Within rev-vdW-DF2//r2SCAN+rVV10, the reaction GeH3SiH3(g) + H* → SiH3* + GeH4(g) (exchange with a surface group; the molecule's Si atom gives one of its own H atoms to the leaving group, and takes the surface's) at a surface Si atom on hydrogen-passivated silicon (110) surface (1.25 nm² cell) (remark: not checked against measurements) is found to have an adsorption energy prior to reaction (negative values indicate binding) of -0.26 eV, a reaction energy from separated reactants to separated products of -0.10 eV, a relative energy of the adsorbed product state before desorption (separated reactants = 0) of -0.27 eV and an energy cost of releasing the product molecule from the surface into the gas phase of 0.17 eV.